DFT results

At the r2SCAN+rVV10 level, P-6m2 MoP(10-10) on P21/c Ba3As14(001) (remark: this method failed a lab check: work of separation) shows a work of separation of 0.58 J/m².
According to r2SCAN+rVV10 with HSE06 band edges, Pnma ThSe2(100) on P-4m2 InGaAs2(100) [zincblende (110)] has a valence offset (film less substrate) of -0.16 eV and a conduction offset (film less substrate) of 0.33 eV.
At the r2SCAN with HSE06 band edges level, the Ti$_{3}$AlC$_{2}$/AlGaN$_{2}$(0001) metal-semiconductor junction (remark: this method failed its lab check) shows an electron barrier of 1.88 eV and a hole barrier of 2.30 eV.
At the HSE06 with r2SCAN's spin-orbit shift level, the PtO$_{2}$/In2Se3-tet vdW heterojunction shows a computed lower sheet's gap of 1.504 eV and a computed upper sheet's gap of 3.429 eV.
At the r2SCAN level, the crystalline Mo$_{3}$TaC$_{4}$–HfO$_{2}$ interface, interfacial oxygen 4.5 nm⁻² (remark: a learned potential made the glass) shows a work function of the parted electrode of 5.529 eV.
At the r2SCAN+rVV10 level, a film of bcc Cr(100) on rock-salt NiO(100) (remark: this method failed a lab check: work of separation) shows a work of separation of 3.74 J/m².
At the r2SCAN with HSE06 band edges level, Fe on InAs(001) (remark: this method failed a lab check: a barrier's change between two contacts on one III–V crystal; this method failed a lab check: a barrier's change between two nitrides or other such compounds on Si or Ge) shows an electron barrier of -0.31 eV and a hole barrier of 0.56 eV.
At the r2SCAN+rVV10 level, a film of cubic CsPbCl$_{3}$(100) on tetragonal LaCuOS(001) shows a work of separation of 0.90 J/m², a shortest distance across of 2.32 Å and an interface dipole of -0.04 eV.
At the r2SCAN level, the VSi$_{2}$/Ge(111) metal-semiconductor junction shows an interface energy of 1.82 J/m².
According to HSE06 with spin–orbit coupling, the AlAsP (P fraction 0.4375)/AlP heterojunction on AlAs$_{0.5625}$P$_{0.4375}$(001) has an electron barrier from the first layer into the second of -0.249 eV, a hole barrier from the first layer into the second of 0.239 eV, a computed first layer's gap of 2.038 eV and a computed second layer's gap of 2.027 eV.
According to r2SCAN+rVV10, Cr(110) bonded to HfC(001) has a work of separation of 3.07 J/m², a work of adhesion (at most twice the metal's surface energy) of 3.07 J/m², a contact angle of 91 degrees and a spacing of 1.74 Å.
According to r2SCAN+rVV10 with dielectric-dependent hybrid r2SCAN band edges, a tetragonal InGaAs$_{2}$(112) [zincblende (110)]/tetragonal ZnSnAs$_{2}$(110) junction, coincidence cell 2 (remark: not checked against measurements) has a valence offset (film less substrate) of -0.02 eV and a conduction offset (film less substrate) of -0.06 eV.
According to r2SCAN, TiRu on 6H-SiC(0001) has an interface energy of 2.19 J/m².
According to r2SCAN+rVV10 with HSE06 band edges, a hexagonal CaIn$_{2}$P$_{2}$(10$\bar{1}$0)/cubic InP(110) junction has a valence offset (film less substrate) of 1.24 eV and a conduction offset (film less substrate) of 0.99 eV.
At the HSE06 with spin–orbit coupling level, Cd0.0625Mg0.9375S/ZnSe on GaAs(001) shows an electron barrier from the first layer into the second of -0.444 eV, a hole barrier from the first layer into the second of -1.525 eV, a computed first layer's gap of 4.288 eV and a computed second layer's gap of 2.318 eV.
According to r2SCAN+rVV10 with HSE06 band edges, monoclinic NbTe$_{2}$(20$\bar{1}$) deposited on orthorhombic Ge$_{2}$ON$_{2}$(110) (remark: this method failed a lab check: a barrier's change between two metals on one substrate) has an electron barrier of 2.40 eV and a hole barrier of 2.06 eV.
At the r2SCAN+rVV10 with HSE06 band edges level, an orthorhombic LaGaO$_{3}$(001)/SiC(110) [F$\bar{4}$3m] junction shows a valence offset (film less substrate) of -2.35 eV and a conduction offset (film less substrate) of 0.93 eV.
At the r2SCAN+rVV10 level, a film of C49 ZrSi$_{2}$(021) on cubic GaAs(110) (remark: this method failed a lab check: work of separation) shows a work of separation of 1.17 J/m².
According to r2SCAN with HSE06 band edges, the TaV$_{2}$/BAs(001) metal-semiconductor junction (remark: this method failed its lab check) has an electron barrier of 0.75 eV and a hole barrier of 1.01 eV.
Measurements on Re on Si find a Schottky barrier for electrons of 0.75 eV (lightly doped n-type, diode saturation current). According to r2SCAN with HSE06 band edges, the Re/Si(110) metal-semiconductor junction has an electron barrier of 0.48 eV and a hole barrier of 0.64 eV.
At the r2SCAN+rVV10 with HSE06 band edges level, Im-3m Fe(110) on P213 ZrOS(110) (remark: this method failed a lab check: a barrier's change between two metals on one substrate) shows an electron barrier of 0.83 eV and a hole barrier of 2.65 eV.
According to r2SCAN+rVV10, F-43m GaN(110) on Fm-3m Mg2Ge(110) has a work of separation of 2.18 J/m², a shortest distance across of 2.09 Å and an interface dipole of -0.02 eV.
At the r2SCAN level, B in Ta at 550 K shows a free energy of segregation to grain boundaries of -3.077 eV, a segregation energy at the deepest site of -3.040 eV and a volume added per dissolved atom of 10.071 Å³.
According to r2SCAN, the Ti$_{2}$N/GaAs(100) metal-semiconductor junction has an interface energy of 0.77 J/m².
According to r2SCAN+rVV10, Ag(001) bonded to SrVO$_{3}$(110) has a work of separation of 0.75 J/m², a work of adhesion (at most twice the metal's surface energy) of 0.75 J/m², a contact angle of 115 degrees and a spacing of 2.08 Å.
At the r2SCAN+rVV10 level, a film of hexagonal Cd(0001) on α-CaF$_{2}$(111) (remark: this method failed a lab check: work of separation) shows a work of separation of 0.34 J/m².
According to r2SCAN+rVV10, monolayer GaTe on Ti(11-20) (remark: the sheet didn't stay whole) has a unrelaxed work of separation of 3.938 J/m², a spacing of 1.519 Å, a work function of the contact of 3.341 eV and a change of vacuum level on adding the sheet of 1.400 eV.
According to r2SCAN with HSE06 band edges, the Rh$_{2}$Ge/SiGe(100) metal-semiconductor junction has an electron barrier of 0.94 eV and a hole barrier of 0.09 eV.
At the r2SCAN+rVV10 level, Sn(100) bonded to MgWO$_{4}$(010) (remark: this method failed a lab check: a work of adhesion's change between two substrates) shows a work of separation of 0.38 J/m², a work of adhesion (at most twice the metal's surface energy) of 0.38 J/m² and a contact angle of 111 degrees.
According to r2SCAN+rVV10, Re(0001) bonded to polar orthorhombic hafnia-type HfO$_{2}$(110) (remark: this method failed a lab check: a work of adhesion's change between two substrates) has a work of separation of 1.92 J/m², a work of adhesion (at most twice the metal's surface energy) of 1.92 J/m² and a contact angle of 114 degrees.
At the r2SCAN level, the PdSi/AlGaN$_{2}$(10$\bar{1}$0) metal-semiconductor junction shows an interface energy of 1.49 J/m².
According to r2SCAN+rVV10 with HSE06 band edges, Sb(0001) bonded to tetragonal zirconia-type HfO$_{2}$(001) has an electron barrier of 1.72 eV.